r²SCAN+D3(BJ)-ATM run on Ag2InSe2S [Cc] (remark: doubtful: it includes the strain energy of another functional's geometry) finished: E_form = -0.34 eV atom⁻¹
DFT-PBEsol run on SC16 gallium arsenide, Ge_As, sublattice concentration 1/16 finished: ΔE_sub = 0.72 eV
DFT-HSE06 run on Al₃PtNb₂ [R3̄m, #166] finished: single-crystal elastic constant C33 = 382.2 GPa, single-crystal elastic constant C44 = 120.5 GPa, Hill-averaged Poisson ratio = 0.234, polycrystalline P-wave velocity = 6.434 km s⁻¹, vt (polycrystal) = 3.792 km s⁻¹, Debye temperature from elastic constants = 501.2 K
revTPSS run on Cr₂Se₂ClI [Pmm2, #25], two-dimensional crystal, 1 layer thick (remark: doubtful: it includes the strain energy of another functional's geometry) finished: E_form = -0.69 eV atom⁻¹